Q: What does r2SCAN give for orthorhombic MgCu2SiS4 (Pmn2_1)?
A: The ΔEf is -0.85 eV/atom.

Task: estimate the r2SCAN result for a disordered solid solution of Zn0.933Pd0.067S (F-43m).
Answer: ΔEf -0.90 eV/atom